Simulation summary

## CuAl2-type Ta2Ni in I4/mcm, +1% biaxial strain in the (100) plane
EAM (force field) results
strain energy per atom: 1.299 meV/atom
direction-averaged in-plane stress σip (positive for tension): 1.327 GPa

## ordered In₀.₇₅Al₀.₂₅Sb in R3m, rhombohedral
DD-r2SCANH+SOC results
computed direct band gap: 0.487 eV

## ZnLaSn in I4/mmm
HISS results
remark: doubtful: the average over energy may be far from the value at the Fermi level itself, and can even change the other way
average DOS within approximately ±0.2 eV of the Fermi level: 0.326 states/eV per atom

## Sn₂Hg₂STe₂Se in Pm, monoclinic
hybrid DFT (HSE06) results
average DOS within approximately ±0.2 eV of the Fermi level: 0.266 states/eV per atom

## Ba₃SrAg₄Se₆ in Cm, monoclinic
DFT (r2SCAN) results
volume: 28 A^3/atom

## TaMoCN in P3̄m1, trigonal
DFT-LDA results
average DOS within approximately ±0.2 eV of the Fermi level: 0.228 states/eV per atom

## PtPdCoNi₃ in R3m, rhombohedral
DFT (r2SCAN) results
volume: 12 A^3/atom

## c-BN, -1% axial strain in the [001] direction
DFT (r2SCAN) results
static relative permittivity: 7
expt.: unstrained BN (zincblende, F-43m): static permittivity = 7.1